NiGe(BO₃)₂ [R3̄] by r2SCAN+U -> density-of-states mass of conduction electrons 11 mₑ, N_C (300 K) 9.7e+20 cm^-3, E(next same-spin CB) − E(lowest CB) 0.03 eV, energy of the opposite-spin conduction band minimum above the CBM 0.56 eV, effective mass of a hole (m*_h) 2.1 mₑ, m_dh* 5.6 mₑ
Mg₂VN₃ [Cmc2₁] by DFT-r2SCAN -> density-of-states mass of conduction electrons 1.6 mₑ, N_C (300 K) 5.1e+19 cm^-3, energy separation to the next conduction band 0.11 eV, effective mass of a hole (m*_h) 1.6 mₑ, m_dh* 3.6 mₑ, N_v at room temperature 1.7e+20 cm^-3